{"compound": "B2 TiCo", "system": "(1 1 0) face", "method": "BEEF-vdW, on RPBE's structures", "BEEF-vdW-computed energy of adsorption for COOH [eV]": -2.09, "ΔE(*COOH) − ΔE(*HCOO) from DFT with BEEF-vdW [eV]": 0.98, "BEEF-vdW-computed energy of adsorption for HCOO [eV]": -3.07}
{"compound": "CuGeAsSe", "space_group": "R3m", "system": "(0001) face", "method": "BEEF-vdW, on RPBE's structures", "BEEF-vdW-computed energy of adsorption for COOH [eV]": 0.10, "ΔE(*COOH) − ΔE(*HCOO) from DFT with BEEF-vdW [eV]": 0.70, "BEEF-vdW-computed energy of adsorption for HCOO [eV]": -0.59}